DFT results

α-cristobalite SiO2 (101) with silanol number α_OH = 4.9 nm⁻² (single silanols), O atom (in C4H12NO3Si; bonded to O and C; accepting an H bond from O) of the adsorbed product of the step O-SiH2(NEt2)* + O3 → O-SiH2(NEtCHMe-OOOH)* (earlier: SiH2(NEt2)2 binds at O-H and loses NEt2 as HNEt2), adsorption density 0.61 nm⁻²
functional: r2SCAN ΔSCF on r2SCAN+rVV10 geometries
remark: its lab check passed, but had no case like this; the product may have lower forms
initial-state contribution to the substrate-referenced oxygen 1s binding-energy shift: 1.85 eV